{"formula": "Ga₃O₃N", "sg": "R-3m, no. 166", "xc": "r2SCAN shifted to the HSE06 gap", "n(E ⊥ c) at 589 nm": 2.04, "refractive index n in the crystallographic c direction at λ = 589 nm": 2.08}